Calculated properties

Q: What does r²SCAN give for Y4AsS3 in Pm-3m?
A: The ω_p is 5.61 eV, the v_F,rms is 8.41 ×10⁵ m/s and the ρ_0λ product is 13.4 ×10⁻¹⁶ Ω m².